DFT results

## reaction Ru(C2H5)Cp(CO)2* → Ru(C2H5)Cp(CO)* + CO* on Ru(0001) precovered with 7.5 CO per nm², 1.59 nm² cell
rev-vdW-DF2 results
d(Ru–C) at the transition state for the bond being cleaved: 2.61 angstrom
ν_imag of the transition state (magnitude, slab frozen): 74 cm^-1
net atomic Bader charges summed over the adsorbate in the transition state: -0.40 e
zero-point energy correction to the forward activation energy: -0.02 eV

## reaction Ru(chd)(CO)3* → Ru(CO)3* + chd* on Al-terminated RuAl(100) precovered with 1.9 CH3CH(CH2)CH3 per nm², 1.61 nm² cell, chd: 1,3-cyclohexadiene
rev-vdW-DF2 results
remark: a lower path may have been missed; DFT didn't follow the whole path
d(Ru–C) at the transition state for the bond being cleaved: 2.13 angstrom
ν_imag of the transition state (magnitude, slab frozen): 183 cm^-1
net atomic Bader charges summed over the adsorbate in the transition state: -2.00 e
zero-point energy correction to the forward activation energy: -0.07 eV